{"formula": "InGaZnO4 quenched into the amorphous state at 3 K ps⁻¹", "case": "In atom (bonded to 6 O; 3.63 Å from the defect) at an O vacancy holding one H (charge -1; as H on metal; the missing O was bonded to 1 In, 1 Ga and 2 Zn; nearest metals Ga at 1.7 Å, Zn at 1.9 Å, In at 2.4 Å, Zn at 2.5 Å and Ga at 3.5 Å)", "xc": "r²SCAN", "remark": "not checked against measurements; a learned potential made the glass; it may ionize in a larger cell; metals trap two of the electrons, and in HSE06 such forms are almost never as stable as charge +1; without the cell's charged background, about 0.2 eV higher per unit of positive charge; with the core hole its sign may differ", "initial-state In 1s binding-energy shift (relative to its element's mean in the defect-free film) [eV]": -0.44, "initial-state In 1s binding-energy shift (relative to the same atom without the defect) [eV]": -0.06}
{"formula": "amorphous In2O3", "case": "In atom (bonded to 6 O; 3.62 Å from the defect) at an O vacancy holding one H (charge +1; as H on metal; the missing O was bonded to 3 In; nearest metals In at 1.6 Å, In at 2.2 Å, In at 2.4 Å, In at 3.1 Å and In at 3.8 Å)", "xc": "r²SCAN", "remark": "not checked against measurements; a learned potential made the glass; includes a lasting rearrangement of the glass; without the cell's charged background, about 0.2 eV higher per unit of positive charge; with the core hole its sign may differ", "initial-state In 1s binding-energy shift (relative to its element's mean in the defect-free film) [eV]": 0.21, "initial-state In 1s binding-energy shift (relative to the same atom without the defect) [eV]": 0.37}
{"formula": "amorphous mixed oxide of indium, gallium and zinc in the atomic proportions 10:1:1", "case": "In atom (bonded to 4 O; to 5 O without the defect; 2.67 Å from the defect) at an O vacancy holding one H (charge +1; as H on metal; the missing O was bonded to 2 In and 1 Ga; nearest metals Ga at 2.0 Å, In at 2.4 Å, In at 2.7 Å, In at 3.1 Å and In at 3.3 Å)", "xc": "r²SCAN", "remark": "not checked against measurements; a learned potential made the glass; without the cell's charged background, about 0.2 eV higher per unit of positive charge; with the core hole its sign may differ", "initial-state In 1s binding-energy shift (relative to its element's mean in the defect-free film) [eV]": 0.49, "initial-state In 1s binding-energy shift (relative to the same atom without the defect) [eV]": 0.38}
{"formula": "amorphous mixed oxide of indium, gallium and zinc in the atomic proportions 3:1:2", "case": "In atom (bonded to 5 O; to 6 O without the defect; 2.40 Å from the defect) at an O vacancy holding one H (charge +1; as H on metal; the missing O was bonded to 2 In and 1 Ga; nearest metals Ga at 1.8 Å, In at 2.2 Å, In at 2.4 Å, Ga at 3.4 Å and Zn at 3.5 Å)", "xc": "r²SCAN", "remark": "not checked against measurements; a learned potential made the glass; without the cell's charged background, about 0.2 eV higher per unit of positive charge; with the core hole its sign may differ", "initial-state In 1s binding-energy shift (relative to its element's mean in the defect-free film) [eV]": -0.24, "initial-state In 1s binding-energy shift (relative to the same atom without the defect) [eV]": 0.18}